LAK on r2SCAN geometries predicts that an O atom (bonded to 2 In, 1 Ga and 1 Zn; 2.95 Å from the defect) at an O vacancy holding one H (charge -1; as H on metal; the missing O was bonded to 3 In; nearest metals In at 1.6 Å, In at 2.1 Å, In at 2.2 Å, Ga at 2.9 Å and Ga at 3.5 Å) in amorphous phase of InGaZnO4 (3 K/ps quench) (remark: such values missed their lab check; a learned potential made the glass; metals trap two of the electrons, and in HSE06 such forms are almost never as stable as charge +1) has an electric quadrupole coupling constant C_Q of the O-17 nucleus of -1.89 MHz.